Computed values

Q: What does DFT-PBE give for K$_{2}$AgCoF$_{6}$ (space group Fm$\bar{3}$m) (+0.5% isotropic strain within the (001) plane) (remark: doubtful: the cell may not be fully relaxed)?
A: The density of states within about 0.2 eV of the Fermi level is 0.992 states/eV per atom, the spin polarisation near the Fermi level is -69.51 %, the largest spin moment on one atom is 2.686 μB, the energy relative to the unstrained cell is 0.054 meV/atom and the mean in-plane stress, positive in tension is 0.309 GPa.

Q: What does rVV10 give for Sn2AsBr (space group Amm2) (remark: doubtful)?
A: The density of states within about 0.2 eV of the Fermi level is 0.131 states/eV per atom.

Task: estimate the r2SCAN+rVV10 result for LiGaSSe (space group P3m1) (-2% biaxial strain in the (0001) plane).
Answer: density of states within about 0.2 eV of the Fermi level 0.193 states/eV per atom

Task: estimate the AM05 result for La$_{2}$Pt$_{3}$Pd$_{3}$ (space group P$\bar{4}$m2) (remark: doubtful).
Answer: density of states within about 0.2 eV of the Fermi level 0.489 states/eV per atom

Task: estimate the DFT-PBEsol result for CrB-type calcium monosilicide.
Answer: density of states within about 0.2 eV of the Fermi level 0.464 states/eV per atom and mean Fermi velocity 3.730 10⁵ m/s

Q: What does DFT (LDA) give for LaB6 (space group Pm-3m)?
A: The density of states within about 0.2 eV of the Fermi level is 0.121 states/eV per atom.

Q: What does DFT-PBE give for molybdenum?
A: The density of states within about 0.2 eV of the Fermi level is 0.631 states/eV per atom, the mean Fermi velocity is 7.718 10⁵ m/s, the shear modulus (Hill average) is 116.7 GPa, the Young's modulus (Hill average) is 304.4 GPa, the elastic constant C11 is 458.4 GPa and the elastic constant C12 is 160.3 GPa.
When it is measured, the shear modulus is 125.6 GPa (bcc, polycrystal, 293 K), the Young's modulus is 329 GPa (fibre), the C11 is 460 GPa (bcc) and the C12 is 172 GPa (cubic, single crystal, 298 K, adiabatic).

Q: What does DFT (r2SCAN) give for ordered Hf$_{0.75}$Ti$_{0.25}$N (space group Pm$\bar{3}$m)?
A: The density of states within about 0.2 eV of the Fermi level is 0.377 states/eV per atom.